DFT results

At the DFT-r2SCAN level, a neutral Ru vacancy (site 1 of 3) in TiRu5Al4 [P4/mmm] (40-atom cell) shows a mean outward shift of the defect site's first shell of neighbours of 0.007 Å and a largest shift of a host atom of 0.025 Å.

At the DFT-HSE06 level, a neutral molybdenum-site vacancy (site 5 of 5) in TaWMo₅ [No. 107] (35-atom simulation cell) shows a density of states within about 0.4 eV of the Fermi level of 0.434 states/eV per atom.

At the LDA+U level, a neutral Mn vacancy in MnGeO3 [Cmcm] (30-atom cell) (remark: not the ground state) shows a net spin moment of the cell of 23 μB and a largest spin moment on one atom of 4.565 μB.

At the rSCAN level, a neutral strontium-site vacancy in RaSrBr₄ [No. 166] (24-atom simulation cell) shows a net spin moment of the cell of 2 μB and a largest spin moment on one atom of 0.162 μB.